Simulation summary

## SrTiO2 (R-3m)
r2SCAN+U results
computed VBM–CBM gap: 0.95 eV

## Al4As2Se3 (C2)
r2SCAN+rVV10 results
E_f: -0.81 eV atom⁻¹

## La5RuTl2 (Pbam), (110)-oriented surface
r2SCAN meta-GGA results
surface energy: 0.84 J/m2

## CrIr2O6 (Pnnm)
r2SCAN+rVV10 results
maximum local magnetic moment: 2.11 μB
volume magnetization μ_0M: 0.00 T
spin polarization ratio at the Fermi energy (absolute value): 0.00 %
energy advantage of parallel spin alignment over the best alternative arrangement: -95.9 meV per magnetic atom